{"formula": "tetragonal Cs2NaInBr2Cl4", "sg": "I4/mmm, No. 139", "xc": "DFT (LDA)", "conduction-band effective mass [m₀]": 0.36}
{"formula": "Ba4FeCuO6", "sg": "C2/m", "xc": "DFT-PBEsol", "remark": "doubtful: two programs disagree under PBEsol", "conduction-band effective mass [m₀]": 4.38}
{"formula": "CdZn3SeTe3", "sg": "Amm2", "xc": "r2SCAN+SOC", "conduction-band effective mass [m₀]": 0.11}
{"formula": "Ca2In4SO7", "sg": "R3m", "xc": "DFT-HSE06", "conduction-band effective mass [m₀]": 0.29}
{"formula": "monoclinic Ag2AcScSe4", "sg": "P2/m, No. 10", "xc": "DFT-PBEsol", "conduction-band effective mass [m₀]": 0.48}
{"formula": "orthorhombic LaTaN2O", "sg": "Fmm2, No. 42", "xc": "TASK", "conduction-band effective mass [m₀]": 0.41}
{"formula": "rhombohedral CsLaTe2", "sg": "R3m, No. 160", "xc": "DFT-PBEsol", "conduction-band effective mass [m₀]": 0.59}
{"formula": "monoclinic GaAl5P5As", "sg": "Cm, No. 8", "xc": "mBJ", "remark": "doubtful", "conduction-band effective mass [m₀]": 0.38}
{"formula": "rhombohedral Al7P5As2", "sg": "R3m, No. 160", "xc": "DFT-PBEsol", "conduction-band effective mass [m₀]": 0.32}
{"formula": "Na2Li2CaP2", "sg": "R-3m", "xc": "DFT-PBEsol", "conduction-band effective mass [m₀]": 0.45}
{"formula": "monoclinic Cd7S4TeSe2", "sg": "Cm, No. 8", "xc": "SOGGA", "conduction-band effective mass [m₀]": 0.08}
{"formula": "hexagonal AgAuAl2O4", "sg": "P-6m2, No. 187", "xc": "TASK", "conduction-band effective mass [m₀]": 0.61}
{"formula": "trigonal Mg3Mn2HgS6", "sg": "P3m1, No. 156", "xc": "optB86b-vdW", "remark": "not the ground state", "conduction-band effective mass [m₀]": 0.29}
{"formula": "triclinic La2TeSeO6F2", "sg": "P1, No. 1", "xc": "DFT-PBEsol", "remark": "doubtful", "conduction-band effective mass [m₀]": 1.89}
{"formula": "tetragonal Rb2CdF4", "sg": "I4/mmm, No. 139", "xc": "DFT-r2SCAN", "conduction-band effective mass [m₀]": 0.51}
{"formula": "half-Heusler TiIrAs", "sg": "F-43m", "xc": "DFT-PBEsol", "remark": "doubtful", "conduction-band effective mass [m₀]": 0.25}